Compound  Symmetry  System  Method  Remark  Result
monocalcium phosphate  P1̄  hole transport  HSE06 + spin-orbit coupling  The holes are so heavy that they may hop rather than move in bands, which the calculation assumes  maximum PF/τ at 300 K 8.8 ×10¹⁰ W/(m K² s); maximum PF/τ at 600 K 9.5 ×10¹⁰ W/(m K² s); maximum PF/τ at 900 K 8.9 ×10¹⁰ W/(m K² s)
pyrochlore Y₂Pt₂O₇  -  -  DFT-r2SCAN  -  E_coh (SOC) 5.75 eV per atom
SrAg2SiF8  P2/m  -  DFT-r2SCAN  -  maximum phonon wavenumber 820 cm-1; highest zone-centre LO frequency 820 cm-1
CdZn₃O₄ (cadmium zinc oxide)  Pmn2₁  -  DFT-r2SCAN  -  position of the strongest infrared absorption band 378 cm-1; intensity of the strongest infrared line 1327 km/mol; ΣI_IR 4212 km/mol; maximum polar LO phonon wavenumber 553 cm-1